Q: What does PBEsol give for NbCo2Pt in P4/mmm?
A: The lattice constant a is 3.787 Å, the lattice constant c is 3.583 Å, the density is 13.11 g/cm³, the mean distance to the nearest neighbour is 2.607 Å, the shortest distance from Pt to its first shell of neighbours is 2.607 Å and the longest distance from Pt to its first shell of neighbours is 2.678 Å.

Q: What does PBEsol give for HgSnN2 in R3m (-2.4% uniaxial strain along [11-20])?
A: The lattice constant a is 3.585 Å, the lattice constant c is 17.75 Å, the density is 8.930 g/cm³, the mean distance to the nearest neighbour is 2.097 Å, the shortest distance from N to its first shell of neighbours is 2.018 Å and the longest distance from N to its first shell of neighbours is 2.360 Å.